- gas-phase ion-pair dissociation e⁻ + TiFCl → TiF⁺ + Cl⁻ + e⁻: CCSD(T)//ωB97X-D3(BJ) (remark: not checked against measurements) thermochemical reaction threshold ΔE(0 K) 8.48 eV
- gas-phase dissociative ionization e⁻ + Sn(NHMe)(NEtMe) → Sn(NHMe)⁺ + NEtMe + 2 e⁻: ωB97M-V//ωB97X-D3(BJ) (remark: not checked against measurements) thermochemical reaction threshold ΔE(0 K) 9.05 eV
- gas-phase DEA reaction HfClBr + e⁻ → HfCl⁻ + Br: ωB97M-V//ωB97X-D3(BJ) (remark: not checked against measurements; spin-contaminated) thermochemical reaction threshold ΔE(0 K) 4.16 eV
- the gas-phase dissociative ionization e⁻ + AlCl2(OPh) → AlCl(OPh)⁺ + Cl + 2 e⁻: PBE0-D3(BJ)//ωB97X-D3(BJ) (remark: not checked against measurements) thermochemical reaction threshold ΔE(0 K) 12.42 eV